Simulation summary

Crystal & Space group & Case & Theory & Remark & Result \\
\hline
phosphosilicate glass with one P to eight Si (modelled as Si32P4O74) & - & one NO molecule, at one cell's lowest site, centred 2.89 Å from the nearest atom of the undisturbed glass, closest contact N to O 2.70 Å & r2SCAN on r2SCAN+rVV10 geometries & not checked against measurements; the glass is a bond-switching model; the search can miss sites where the gas takes an electron or reacts & E(host + dissolved gas) − E(host) − E(free gas) -0.09 eV \\
interstitial Ru in amorphous HfSiO₄ & - & charge 0, mean over cells' lowest sites & PBEsol on r2SCAN geometries & not checked against measurements; a learned potential made the glass & solution energy with respect to elemental bulk Ru 4.15 eV; solution energy referenced to the isolated Ru atom -3.62 eV \\
Si₂₂C₂₂O₃₃H₆₆ model of organosilicate glass (SiCOH) with a methyl-to-silicon ratio of 1 & - & one HF molecule, at one cell's lowest site, centred 2.32 Å from the nearest atom of the undisturbed glass, closest contacts H to O 1.62 Å and F to H 2.47 Å & PBE0-D3(BJ) on r2SCAN+rVV10 geometries & not checked against measurements; the glass is a bond-switching model & E(host + dissolved gas) − E(host) − E(free gas) -0.49 eV \\
amorphous SiC:H dielectric whose H atomic fraction is 42% (represented by Si₄₀C₄₄H₆₀) & - & one H2 molecule, at one cell's lowest site, centred 2.15 Å from the nearest atom of the undisturbed glass, closest contact H to H 2.08 Å & r2SCAN+rVV10 & not checked against measurements; the glass is a bond-switching model & E(host + dissolved gas) − E(host) − E(free gas) -0.03 eV; zero-point energy (ZPE) contribution to the energy of solution 0.09 eV \\
SiO₂ with an amorphous structure & - & one Cl2 molecule, at one cell's lowest site, centred 3.02 Å from the nearest atom of the undisturbed glass, closest contact Cl to O 2.52 Å & r2SCAN+rVV10 & not checked against measurements; a learned potential made the glass & E(host + dissolved gas) − E(host) − E(free gas) -0.36 eV; zero-point energy (ZPE) contribution to the energy of solution 0.03 eV \\
Nb & Im-3m & H trapped at a vacancy, H next to 5 Nb, including the vacancy's formation, H taken from H2 gas & RPBE on rescaled r2SCAN geometries & not checked against measurements & solution energy without ZPE correction 2.08 eV; zero-point-corrected dissolution energy (zero-point term from r²SCAN) 2.10 eV \\
an extra Cu atom in porous organosilicate glass (SiCOH) with two methyl groups to three Si & - & charge +2, Fermi level at mid-gap, mean over cells' lowest sites & r2SCAN+rVV10 on r2SCAN geometries & not checked against measurements; the glass is a bond-switching model & solution energy with respect to elemental bulk Cu 5.66 eV; solution energy referenced to the isolated Cu atom 1.52 eV \\
cubic Ni₃Si & Pm3̄m, cubic & carbon trapped by the nickel vacancy, C next to 5 Ni, including the vacancy's formation, C taken from diamond, removed Ni referred to the pure element & DFT (r2SCAN) & not checked against measurements & solution energy without ZPE correction 2.60 eV \\
hexagonal WC & P6̄m2, hexagonal & ruthenium substituting for carbon & DFT (r2SCAN) & not checked against measurements & defect formation energy of dissolved Ru, carbon chemical potential from diamond, Ru from its bulk 7.83 eV \\
MoN & Pnma & Cu on N's site, rich limits set by the pure elements or spontaneous vacancies, ignoring other compounds & PBEsol on r2SCAN geometries & not checked against measurements; the perfect host can distort, which makes this less sure & defect formation energy of dissolved Cu, Mo-rich chemical potentials, bulk Cu reference 3.41 eV; defect formation energy of dissolved Cu, N-rich chemical potentials, bulk Cu reference 4.48 eV \\
MoP & P-6m2 & Ru on P's site & RPBE on r2SCAN geometries & not checked against measurements & defect formation energy of dissolved Ru, chemical potentials fixed by bulk Ru and bulk P 4.24 eV \\
Al3Sc & Pm-3m & Nb on Sc's site, rich limits set by the pure elements or spontaneous vacancies, ignoring other compounds & DFT (r2SCAN) & not checked against measurements & defect formation energy of dissolved Nb, Al-rich chemical potentials, bulk Nb reference -1.34 eV; defect formation energy of dissolved Nb, Sc-rich chemical potentials, bulk Nb reference 0.62 eV \\
interstitial Al in amorphous MgSiO₃ & - & charge 0, mean over cells' lowest sites & HSE06 on r2SCAN geometries & not checked against measurements; a learned potential made the glass; charge or spin leaves the guest in some cells; an electronic state is unsure; the glass settled further in some cells & solution energy referenced to the isolated Al atom -2.30 eV \\
an extra Y atom in amorphous Si3N4 & - & charge +2, Fermi level at mid-gap, mean over cells' lowest sites & r2SCAN+rVV10 on r2SCAN geometries & not checked against measurements; a learned potential made the glass; the guest binds to a flaw of the glass in some cells; charge or spin leaves the guest in some cells; an electronic state is unsure; the glass settled further in some cells & solution energy with respect to elemental bulk Y -0.91 eV; solution energy referenced to the isolated Y atom -5.24 eV \\
SiBCN (amorphous, 8 at% H, model formula Si₂₈B₂₄N₅₄C₈H₁₀) & - & one HF molecule, at one cell's lowest site, centred 2.56 Å from the nearest atom of the undisturbed glass, closest contact H to N 1.70 Å & PBE0-D3(BJ) on r2SCAN+rVV10 geometries & not checked against measurements; the glass is a bond-switching model; for the intact gas, which may also react with the glass & E(host + dissolved gas) − E(host) − E(free gas) -0.65 eV \\
hexagonal Ti & P6₃/mmc, hexagonal & one oxygen atom captured by a single vacancy, O next to 5 Ti, including the vacancy's formation, O taken from H2O with release of H2 & PBEsol on rescaled r2SCAN geometries & not checked against measurements; a site further from the vacancy may bind it more & solution energy without ZPE correction -0.94 eV; zero-point-corrected dissolution energy (zero-point term from r²SCAN) -1.16 eV \\
an extra Mg atom in amorphous SiO2 of low density & - & charge +2, Fermi level at mid-gap, mean over cells' lowest sites & DD-PBE0 on r2SCAN geometries & not checked against measurements; the glass is a bond-switching model & solution energy referenced to the isolated Mg atom -2.79 eV \\
porous methylated silica glass (SiCOH) containing two CH3 groups per three Si (modeled by Si₂₇C₁₈O₄₅H₅₄) & - & one HCl molecule, at one cell's lowest site, centred 3.08 Å from the nearest atom of the undisturbed glass, closest contact H to O 1.89 Å & r2SCAN on r2SCAN+rVV10 geometries & not checked against measurements; the glass is a bond-switching model & E(host + dissolved gas) − E(host) − E(free gas) -0.25 eV \\
tetragonal CuAl₂ & I4/mcm, tetragonal & chlorine trapped by the copper vacancy, Cl next to 4 Al and 2 Cu, one Al atom moved from its own site to a site of Cu, including the vacancy's formation, Cl taken from HCl with release of H2, removed Cu referred to the pure element & DFT (r2SCAN) & not checked against measurements & solution energy without ZPE correction 2.61 eV; heat of solution with zero-point correction 2.60 eV \\
hexagonal Ti₅Si₃ & P6₃/mcm, hexagonal & interstitial platinum atom & optB86b-vdW on r2SCAN geometries & not checked against measurements; a lower electronic state may exist & Pt defect formation energy (reference: elemental bulk Pt) 0.14 eV \\
cubic Ir & Fm3̄m, cubic & one carbon atom captured by a single vacancy, C next to 5 Ir, including the vacancy's formation, C taken from CH4 with release of H2 & DFT (r2SCAN) & not checked against measurements & solution energy without ZPE correction 4.62 eV; heat of solution with zero-point correction 4.06 eV \\
H-free amorphous silicon oxycarbide (9% C) with one extra Ca atom & - & charge 0, mean over cells' lowest sites & HSE06 on r2SCAN geometries & not checked against measurements; the glass is a bond-switching model & solution energy referenced to the isolated Ca atom -3.20 eV \\
organosilicate glass (SiCOH) with CH2 as a quarter of its bridges (modelled as Si32C16O48H32) & - & one H2 molecule, at one cell's lowest site, centred 2.77 Å from the nearest atom of the undisturbed glass, closest contact H to H 2.72 Å & PBE0-D3(BJ) on r2SCAN+rVV10 geometries & not checked against measurements; the glass is a bond-switching model & E(host + dissolved gas) − E(host) − E(free gas) -0.15 eV \\
interstitial Mo in amorphous GeSe₂ & - & charge +2, Fermi level at mid-gap, mean over cells' lowest sites & DD-PBE0 on r2SCAN geometries & not checked against measurements; a learned potential made the glass; the guest binds to a flaw of the glass in some cells; the glass settled further in some cells & solution energy referenced to the isolated Mo atom -4.54 eV \\
tetragonal MoSi₂ & I4/mmm, tetragonal & tantalum substituting for molybdenum, rich limits set by the pure elements or spontaneous vacancies, ignoring other compounds & RPBE on r2SCAN geometries & not checked against measurements; may not be converged with the cell's size & defect formation energy of dissolved Ta, Mo-rich chemical potentials, bulk Ta reference 0.38 eV; defect formation energy of dissolved Ta, Si-rich chemical potentials, bulk Ta reference -1.00 eV \\
interstitial Mo in amorphous Nb₂O₅ & - & charge +1, Fermi level at mid-gap, mean over cells' lowest sites & DD-PBE0 on r2SCAN geometries & not checked against measurements; a learned potential made the glass & solution energy referenced to the isolated Mo atom -5.98 eV \\
tetragonal WSi₂ & I4/mmm, tetragonal & silver substituting for tungsten & RPBE on r2SCAN geometries & not checked against measurements; may not be converged with the cell's size & defect formation energy of dissolved Ag, chemical potentials fixed by bulk Ag and bulk W 3.78 eV \\
cubic Ni₃Al & Pm3̄m, cubic & fluorine trapped by the aluminum vacancy, F next to 1 Al and 2 Ni, one Ni atom moved from its own site to a site of Al, including the vacancy's formation, F taken from HF with release of H2, removed Al referred to the pure element & RPBE on rescaled r2SCAN geometries & not checked against measurements; run without spin, though r2SCAN would give the crystal moments & solution energy without ZPE correction 4.85 eV; zero-point-corrected dissolution energy (zero-point term from r²SCAN) 4.78 eV \\
TiAlN2 & I41/amd & F trapped at a vacancy of Al, F next to 1 Al and 2 Ti and 4 N, one Ti atom moved from its own site to a site of Al, including the vacancy's formation, F taken from HF with release of H2, removed Al referred to the pure element & r2SCAN+rVV10 on rescaled r2SCAN geometries & not checked against measurements & solution energy without ZPE correction 4.33 eV; zero-point-corrected dissolution energy (zero-point term from r²SCAN) 4.29 eV \\
amorphous SiCN:H dielectric whose H atomic fraction is 21% (represented by Si₄₆N₃₂C₂₆H₂₈) & - & one NO molecule, at one cell's lowest site, centred 2.15 Å from the nearest atom of the undisturbed glass, closest contact N to H 2.45 Å & r2SCAN on r2SCAN+rVV10 geometries & not checked against measurements; the glass is a bond-switching model; bonds of the glass change; the search can miss sites where the gas takes an electron or reacts; for the intact gas, which may also react with the glass & E(host + dissolved gas) − E(host) − E(free gas) -0.11 eV \\
Si₂₈B₆P₄O₇₅ model of BPSG with three B and two P for every 14 Si & - & one triplet O2 molecule, at one cell's lowest site, centred 2.84 Å from the nearest atom of the undisturbed glass, closest contact O to O 2.89 Å & r2SCAN on r2SCAN+rVV10 geometries & not checked against measurements; the glass is a bond-switching model; the search can miss sites where the gas takes an electron or reacts & E(host + dissolved gas) − E(host) − E(free gas) -0.08 eV \\
interstitial Cs solute atom in organically modified silicate glass (SiCOH) with two methyl groups to every three Si & - & charge +1, Fermi level at mid-gap, mean over cells' lowest sites & PBEsol on r2SCAN geometries & not checked against measurements; the glass is a bond-switching model & solution energy with respect to elemental bulk Cs -1.94 eV; solution energy referenced to the isolated Cs atom -2.72 eV \\